{"formula": "m-hafnium oxide", "case": "O-site As (As_O), on the O site with 4 Hf neighbours at a mean 2.20 Å, net spin 1 μB at charge +4 and 0 μB at charge +3", "xc": "HISS", "remark": "it has rearranged away from the named sites; one charge is never the lowest (negative U); an unsure charge correction; such values missed their lab check", "emission linewidth at 0 K for electron capture by the +4 charge state [eV]": 0.50}